Computed values

- CaYIrRh3 (space group R3m, no. 160): HSE06 electronic density of states near the Fermi level (within about 0.2 eV) 0.584 states/eV per atom
- MgRh2CuB (space group P4/mmm, no. 123): r²SCAN density 7.782 g/cm^3, mean nearest-neighbour distance 2.160 angstrom, length of lattice vector a 4.083 angstrom, c lattice constant 3.897 angstrom, average distance from the Cu site to its 2 nearest neighbors 1.948 angstrom
- ordered Cd0.8Mg0.2S (space group R3m, no. 160): revM06 theoretical lowest direct bandgap 3.756 eV
- TlNaCdO2 (space group C2/m, no. 12): PBEsol theoretical band gap 0.83 eV
- ZrNb3N4 (space group I4/mmm, no. 139): PBEsol E_form -1.35 eV/atom
- Mo4InGeC2 (space group P-6m2, no. 187): optPBE-vdW volume 14.3 A^3/atom
- CuGeSbTe (space group R3m, no. 160): r²SCAN volume 27.2 A^3/atom
- TaTiPd4Zn2 (space group Cmmm): r²SCAN magnetization M 0.14 μB per atom
- Ti2RuZn (space group P4/mmm, no. 123), +1% uniaxial strain along [001]: PET-OMAD-S (machine-learned potential) lowest zone-centre optic mode frequency (negative when imaginary) 138.0 1/cm
- Au2Te2Se (space group C2/m, no. 12): SCAN+rVV10 E_form -0.08 eV/atom
- RuCu3Al2 (space group Cmmm, no. 65), on the lattice of NiCu3Al2: SevenNet-0 (machine-learned potential) (remark: without LO-TO splitting) highest-frequency Γ mode without LO–TO splitting 349 1/cm
- Ca2Al2Se5 (space group Ima2, no. 46): r²SCAN (remark: without LO-TO splitting) highest-frequency Γ mode without LO–TO splitting 368 1/cm